Computed values

[PBEsol (partly with r²SCAN force constants) + T-matrix and Boltzmann transport] 3C-silicon carbide (space group F-43m, No. 216), Pt on the C site (PtC), neutral, 1e20 defects/cm³ (remark: the same calculation in r2SCAN missed its lab check; from a small supercell, whose images affect the defect strongly): phonon thermal conductivity at 300 K with the defect's mass mismatch but unchanged force constants = 153 W m⁻¹ K⁻¹, lattice thermal conductivity at 300 K with defect scattering from force-constant changes only = 246 W m⁻¹ K⁻¹